Within HSE06+D3(BJ), orthorhombic C3H5N3O8 [#36] (remark: doubtful) is found to have a reciprocal of the direction-averaged inverse hole effective mass of 4.571 mₑ.